DFT results

According to DFT-PBEsol, the 180° ferroelectric domain wall parallel to (010) in the polar orthorhombic (Pca2_1) phase of ZrO2 (with the tetragonal pattern reversed and the polar layers shifted by half a cell, strained across the polar axis by 0% along a and +1.5% along b) (remark: not checked against measurements; the cell's two walls differ; a lower form on the path isn't counted) has a domain wall energy of 327.4 mJ/m² and a barrier for the whole wall to move one step, with oxygen staying in its cation tetrahedron of 257.7 mJ/m².